The (110) surface plane of Ti4TaAl5 (P2/m, monoclinic) (thickness t = 5.2 Å) was studied in v2-sregTM, where its mean density of states in a window of roughly ±0.2 eV centred on EF equals 1.299 states/eV per atom. LaPuBr6 (P-3, trigonal) was studied in PET-OMat-S (machine-learned potential), where its atomic volume equals 31 Å³ per atom. The (10-10) surface plane of Li2BaMg2Si2 (R-3m, rhombohedral) (thickness t = 5.2 Å) was studied in BLYP, where its E_vac − EF equals 1.7 eV. A neutral H interstitial in SrSnP2O8 (P-3) (36-atom cell) was studied in DFT-PBEsol, where its net spin magnetization integrated over the cell equals 1 μ_B and its largest atomic spin magnetic moment equals 0.250 μ_B.